With DFT (LDA), we obtain for a neutral vacancy on the Ru sublattice (V_{Ru}) in YRuP [P6̄2m, #189] (27-atom cell, from the pure elements) (remark: doubtful: it includes the strain energy of another functional's geometry) a formation energy E_f of 1.11 eV.

Calculations on RbCoBiCl₆ [P312, #149] with r2SCAN+rVV10 yield a largest single-site spin moment (m_max) of 2.665 μ_B.

With r2SCAN+rVV10, we obtain for MgLaPdAg [R3m, #160] a DOS near EF (about ±0.2 eV) of 0.527 states/eV per atom and a mean magnitude of the group velocity on the Fermi surface of 5.426 10⁵ m/s.

With DFT-HSE06, we obtain for Mn₃Co₄Ga [I4/mmm, #139] a net magnetic moment μ of 2.04 Bohr magnetons per atom.